Computed values

- SiO₂/HfO₂ (amorphous, oxide dipole layer with Ga/Ce = 75/25): r²SCAN (remark: a learned potential made the glass) Vth change -0.207 V, added stack thickness Δt 2.32 Å, relative energy per cation (crystalline oxide = 0) 0.361 eV
- amorphous SiO2/HfO2 with an oxide layer of 75% P and 25% Mg: r²SCAN (remark: a learned potential made the glass) Vth change -0.428 V, added stack thickness Δt 3.29 Å, relative energy per cation (crystalline oxide = 0) -0.770 eV
- SiO₂/HfO₂ (amorphous, oxide dipole layer with Mg/In = 75/25): r²SCAN (remark: a learned potential made the glass) Vth change -0.371 V, added stack thickness Δt 1.69 Å, relative energy per cation (crystalline oxide = 0) 0.147 eV
- SiO₂/HfO₂ (amorphous, oxide dipole layer with Gd/Ba = 75/25): r²SCAN (remark: a learned potential made the glass) Vth change -0.857 V, added stack thickness Δt 2.76 Å, relative energy per cation (crystalline oxide = 0) -0.514 eV
- SiO₂/HfO₂ (amorphous, oxide dipole layer with W/Yb = 50/50): r²SCAN (remark: a learned potential made the glass) Vth change 0.062 V, added stack thickness Δt 3.41 Å, relative energy per cation (crystalline oxide = 0) 0.032 eV
- SiO₂/HfO₂ (amorphous, oxide dipole layer with Sc/Hg = 75/25): r²SCAN (remark: a learned potential made the glass) Vth change -0.305 V, added stack thickness Δt 2.19 Å, relative energy per cation (crystalline oxide = 0) 0.176 eV
- amorphous SiO2/HfO2 with an oxide layer of 50% In and 50% Ti: r²SCAN (remark: a learned potential made the glass) Vth change -0.048 V, added stack thickness Δt 2.43 Å, relative energy per cation (crystalline oxide = 0) 0.275 eV
- amorphous SiO2/HfO2 with an oxide layer of 75% Zr and 25% Na: r²SCAN (remark: a learned potential made the glass) Vth change -0.462 V, added stack thickness Δt 2.40 Å, relative energy per cation (crystalline oxide = 0) -0.113 eV
- SiO₂/HfO₂ (amorphous, oxide dipole layer with Al/P = 50/50): r²SCAN (remark: a learned potential made the glass) Vth change -0.025 V, added stack thickness Δt 2.97 Å, relative energy per cation (crystalline oxide = 0) -0.285 eV
- SiO₂/HfO₂ (amorphous, oxide dipole layer with Gd/Al = 75/25): r²SCAN (remark: a learned potential made the glass) Vth change -0.319 V, added stack thickness Δt 2.50 Å, relative energy per cation (crystalline oxide = 0) 0.027 eV
- amorphous SiO2/HfO2 with an oxide layer of 50% Tm and 50% W: r²SCAN (remark: a learned potential made the glass) Vth change -0.136 V, added stack thickness Δt 3.44 Å, relative energy per cation (crystalline oxide = 0) 0.027 eV
- amorphous SiO2/HfO2 with an oxide layer of 50% Dy and 50% Sn: r²SCAN (remark: a learned potential made the glass) Vth change -0.231 V, added stack thickness Δt 2.62 Å, relative energy per cation (crystalline oxide = 0) 0.300 eV
- SiO₂/HfO₂ (amorphous, oxide dipole layer with Al/Nb = 75/25): r²SCAN (remark: a learned potential made the glass) Vth change 0.291 V, added stack thickness Δt 2.31 Å, relative energy per cation (crystalline oxide = 0) 0.300 eV
- SiO₂/HfO₂ (amorphous, oxide dipole layer with Y/Ag = 75/25): r²SCAN (remark: a learned potential made the glass) Vth change -0.725 V, added stack thickness Δt 2.42 Å, relative energy per cation (crystalline oxide = 0) 0.018 eV
- SiO₂/HfO₂ (amorphous, oxide dipole layer with Sn/Ge = 75/25): r²SCAN (remark: a learned potential made the glass) Vth change 0.030 V, added stack thickness Δt 2.75 Å, relative energy per cation (crystalline oxide = 0) 0.700 eV
- amorphous SiO₂/HfO₂ gate stack with VO_x dipole layer: r²SCAN (remark: a learned potential made the glass) Vth change -0.254 V, added stack thickness Δt 3.67 Å, relative energy per cation (crystalline oxide = 0) -0.210 eV
- SiO₂/HfO₂ (amorphous, oxide dipole layer with Ga/Eu = 75/25): r²SCAN (remark: a learned potential made the glass) Vth change -0.096 V, added stack thickness Δt 2.22 Å, relative energy per cation (crystalline oxide = 0) 0.142 eV
- SiO₂/HfO₂ (amorphous, oxide dipole layer with Al/Sr = 50/50): r²SCAN (remark: a learned potential made the glass) Vth change -0.576 V, added stack thickness Δt 2.22 Å, relative energy per cation (crystalline oxide = 0) -0.547 eV
- SiO₂/HfO₂ (amorphous, oxide dipole layer with Mo/Y = 50/50): r²SCAN (remark: a learned potential made the glass) Vth change -0.226 V, added stack thickness Δt 3.54 Å, relative energy per cation (crystalline oxide = 0) -0.295 eV
- amorphous SiO₂/HfO₂ gate stack with UO_x dipole layer: r²SCAN (remark: a learned potential made the glass) Vth change -0.264 V, added stack thickness Δt 4.17 Å, relative energy per cation (crystalline oxide = 0) 0.264 eV
- SiO₂/HfO₂ (amorphous, oxide dipole layer with Dy/Tl = 75/25): r²SCAN (remark: a learned potential made the glass) Vth change -0.504 V, added stack thickness Δt 2.56 Å, relative energy per cation (crystalline oxide = 0) -0.243 eV
- SiO₂/HfO₂ (amorphous, oxide dipole layer with Ac/Ti = 75/25): r²SCAN (remark: a learned potential made the glass) Vth change -0.487 V, added stack thickness Δt 3.11 Å, relative energy per cation (crystalline oxide = 0) -0.650 eV
- SiO₂/HfO₂ (amorphous, oxide dipole layer with Sr/Sc = 75/25): r²SCAN (remark: a learned potential made the glass) Vth change -0.955 V, added stack thickness Δt 2.40 Å, relative energy per cation (crystalline oxide = 0) -0.837 eV
- amorphous SiO₂/HfO₂ gate stack with SnO_x dipole layer: r²SCAN (remark: a learned potential made the glass) Vth change -0.005 V, added stack thickness Δt 2.79 Å, relative energy per cation (crystalline oxide = 0) 0.857 eV